Calculated properties

compound  case  theory  remark  E$_{des}$(etch product) [eV]
five-coordinate site of α-AlF$_{3}$(01$\bar{1}$2)  reaction AlCl* + 2 F* → Al vacancy + AlF2Cl(g) at a top Al atom (originally bonded to 5 F), 1.92 nm² cell  RPBE//r2SCAN+rVV10  not checked against measurements; a state may be metastable  2.28
chlorine-terminated m-HfO$_{2}$($\bar{1}$11) with a Cl surface density of 9.2 nm⁻²  reaction Hf(acac)3* + Cl* → Hf vacancy + HfCl(acac)3(g) at a top Hf atom (originally bonded to 4 O and 3 Cl), 1.31 nm² cell  rev-vdW-DF2//r2SCAN+rVV10  not checked against measurements; a state may be metastable; crowded by its periodic images; includes the strain of a crowded layer; may include a rearrangement of the surface  1.67
HfF$_{4}$(100) surface  reaction Hf(hfac)4* → Hf vacancy + Hf(hfac)4(g) at a top Hf atom (originally bonded to 6 F), 1.52 nm² cell  rev-vdW-DF2//r2SCAN+rVV10  not checked against measurements; a state may be metastable; crowded by its periodic images  0.82
pristine wurtzite ZnO(10$\bar{1}$0)  reaction Zn(SCH3)2* + 2 H* (on O) → Zn vacancy holding 2 H + Zn(SCH3)2(g) at a top Zn atom (originally bonded to 3 O), 1.34 nm² cell  ωB97M-V//r2SCAN+rVV10  not checked against measurements; a state may be metastable  3.63
uncovered amorphous Al$_{2}$O$_{3}$ surface  reaction Al(CF3COO)3* + 3 H* (on O) → Al vacancy holding 3 H + Al(CF3COO)3(g) at a top Al atom (originally bonded to 3 O), 1.11 nm² cell  ωB97M-V//r2SCAN+rVV10  not checked against measurements; crowded by its periodic images; one patch of a glass that a learned potential made  5.21
fluorinated (010)-oriented beta-phase Ga$_{2}$O$_{3}$, fluorine areal density 11.6×10¹⁴ cm⁻²  reaction Ga(tfac)* + 2 F* → Ga vacancy + GaF2(tfac)(g) (tfac = trifluoroacetylacetonate) at a top Ga atom (originally bonded to 3 F and 2 O), 1.37 nm² cell  RPBE//r2SCAN+rVV10  not checked against measurements; a state may be metastable; the surface is metastable, as it has a lower form  1.33
GaF3(01-12) with one added GaF3 unit  reaction Ga* + 3 F* → GaF3(g) at the added Ga atom (originally bonded to 6 F), 2.01 nm² cell  ωB97M-V//r2SCAN+rVV10  not checked against measurements  2.80
(100) face of β-ZrF$_{4}$  reaction ZrCl* + 3 F* → Zr vacancy + ZrF3Cl(g) at a top Zr atom (originally bonded to 6 F), 1.54 nm² cell  HSE06-D3(BJ)//r2SCAN+rVV10  not checked against measurements  3.07
Rh(111) with an adatom  reaction Rh(HCOO)3* → Rh(HCOO)3(g) at the added Rh atom (originally bonded to 3 Rh), 1.55 nm² cell  RPBE//r2SCAN+rVV10  not checked against measurements; a state may be metastable; its electronic state is in doubt; r2SCAN+rVV10's magnetism here may be an artefact  1.16